DFT results

A Cl atom (in Cl3V; bonded to V; accepting an H bond from O; one of 2 alike) of the adsorbed product of the step O-H* + VCl4 → O-VCl3* + HCl on α-cristobalite SiO2(101) with 4.9 single silanols per nm² (coverage 0.61 per nm²) was studied in r2SCAN+rVV10 (remark: the product may have lower forms), where its bond length Cl-V equals 2.22 Å, its hydrogen-bond length from H to its acceptor (accepted from O) equals 2.25 Å and its height above the adsorbate-free surface's top heavy atom equals 1.5 Å.